{"compound": "K2LiSb", "space_group": "Cmcm", "system": "Na atom occupying a Li lattice site, 1 in every 8 substituted", "method": "DFT-HSE06", "substitution energy [eV]": 0.46}
{"compound": "BaSrIn (110)", "space_group": "F-43m", "system": "slab thickness = 14.4 Å", "method": "DFT-r2SCAN", "mean density of states in a window of roughly ±0.2 eV centred on EF [states/eV per atom]": 1.465}
{"compound": "AuSn2 (001)", "space_group": "C2/c", "system": "slab thickness = 10.7 Å", "method": "HISS", "remark": "doubtful: it includes the strain energy of another functional's geometry", "E_surf [J/m^2]": 0.55}
{"compound": "LaIrAl3", "space_group": "I4mm", "system": "(100) surface, 6.4 Å film", "method": "r²SCAN+D3(BJ)", "work function φ [eV]": 3.79}
{"compound": "OsRuP4", "space_group": "P2/m", "system": "Mn substituting for Ru, 1 in 8", "method": "DFT-PBEsol", "calculated HOMO-LUMO gap [eV]": 0.142}
{"compound": "Mg6Ag5Sn", "space_group": "C2/m", "system": "neutral vacant Mg site (14-fold site), 24 atoms per supercell", "method": "DFT (LDA)", "mean density of states in a window of roughly ±0.4 eV centred on EF [states/eV per atom]": 0.302}
{"compound": "FeCo5Ga4", "space_group": "P4/mmm", "system": "(110) surface, 6.0 Å film", "method": "DFT-PBEsol", "E_surf [J/m^2]": 1.93}
{"compound": "In2Ga2Al3N7", "space_group": "R3m", "system": "Ge substituting for Ga (site 1 of 2), 1 in 6", "method": "DFT-r2SCAN", "calculated HOMO-LUMO gap [eV]": 0.000}
{"compound": "Pd5Ag2Cu2Sn3", "space_group": "Imm2", "method": "DFT-HSE06", "calculated band gap Eg [eV]": 0.00}
{"compound": "SnSi3", "space_group": "P3m1", "system": "Ge substituting for Si (site 3 of 9), 1 in 27", "method": "DFT-HSE06", "substitution energy [eV]": -0.06}
{"compound": "W3VS5Se3", "space_group": "P3m1", "system": "neutral W vacancy (site 2 of 3), 36-atom cell", "method": "rVV10", "mean density of states in a window of roughly ±0.4 eV centred on EF [states/eV per atom]": 0.212, "near-EF spin polarization [%]": -16.98, "net μ_spin per cell [μ_B]": 2.73, "largest local spin magnetic moment μ_spin [μ_B]": 0.812}
{"compound": "Hf3VC4", "space_group": "Pm-3m", "system": "neutral Hf vacancy, 32-atom cell, from the pure elements", "method": "DFT-HSE06", "remark": "doubtful: it includes the strain energy of another functional's geometry", "energy of formation [eV]": 7.40}
{"compound": "ScTiMn4", "space_group": "F-43m", "system": "Ta substituting for Sc, 1 in 4", "method": "WC", "mean density of states in a window of roughly ±0.4 eV centred on EF [states/eV per atom]": 1.176, "near-EF spin polarization [%]": 30.47, "net μ_spin per cell [μ_B]": 9.958, "largest local spin magnetic moment μ_spin [μ_B]": 0.826}
{"compound": "Fr2ScInCl6 (110)", "space_group": "Fm-3m", "system": "slab thickness = 7.7 Å", "method": "DFT-HSE06", "E_surf [J/m^2]": 0.09}
{"compound": "Ba3MgCd3Au4", "space_group": "Cm", "method": "DFT-r2SCAN", "avg. distance from Mg to its 10 NNs [Å]": 3.197, "avg. distance from Cd to its 10 NNs [Å]": 3.244}
{"compound": "Ta4Ni3", "space_group": "Cmmm", "method": "DFT-PBEsol", "mean density of states in a window of roughly ±0.4 eV centred on EF [states/eV per atom]": 0.912}
{"compound": "Sc2ZrNiAu2Al3", "system": "(010)-cut slab, film thickness ca. 12 Å, Miller–Bravais indices {10-10} in the hexagonal parent, Ag substitution at the outermost Au positions", "method": "DFT-HSE06", "mean density of states in a window of roughly ±0.2 eV centred on EF [states/eV per atom]": 0.537}
{"compound": "WMoSn", "space_group": "I4/mmm", "method": "DFT-r2SCAN", "a [Å]": 3.199, "c lattice constant [Å]": 21.94, "ρ_calc [g/cc]": 11.79, "mean nearest-neighbour distance [Å]": 2.737, "avg. distance from Mo to its 13 NNs [Å]": 2.935}
{"compound": "WMo5N3", "space_group": "P3m1", "system": "neutral N vacancy (site 3 of 3), 36-atom cell", "method": "DFT-HSE06", "mean density of states in a window of roughly ±0.4 eV centred on EF [states/eV per atom]": 0.458}
{"compound": "Sr4PbSe5 (100)", "space_group": "I4/m", "system": "slab thickness = 4.9 Å", "method": "PBEsol+D3", "calculated minimum direct band gap [eV]": 1.046}
{"compound": "Pt5Cu4", "space_group": "I4/mmm", "system": "(100) surface, 4.0 Å film", "method": "DFT-HSE06", "mean density of states in a window of roughly ±0.2 eV centred on EF [states/eV per atom]": 0.746}
{"compound": "V2GaC", "space_group": "P63/mmc", "system": "Fe substituting for Ga, 1 in 8", "method": "DFT (LDA)", "remark": "doubtful: it includes the strain energy of another functional's geometry", "substitution energy [eV]": 1.48}
{"compound": "Sn2PtSe4S2", "space_group": "C2/m", "method": "rev-vdW-DF2", "formation energy per atom [eV atom⁻¹]": -0.40}
{"compound": "Ni2VPO7", "space_group": "Cm", "system": "Au atom occupying a Ni lattice site, 1 in every 6 substituted", "method": "DFT-PBEsol", "remark": "doubtful: two programs disagree under PBEsol", "net μ_spin per cell [μ_B]": 11}